DFT results

Calculations on EuPaS4 [I4_1/amd, tetragonal] with DFT (r2SCAN) yield a largest atomic magnetic moment of 6.38 μ_B, a magnetic polarization J of 0.00 T and an energetic preference for ferromagnetism over the lowest-lying alternative ordering of -32 meV per magnetic atom.
Calculations on YFeSi [P4/nmm, tetragonal] with DFT (r2SCAN) yield a largest atomic magnetic moment of 2.76 μ_B, a magnetic polarization J of 0.63 T, a modulus of the electron spin polarization P(EF) of 20 % and an energetic preference for ferromagnetism over the lowest-lying alternative ordering of 7 meV per magnetic atom.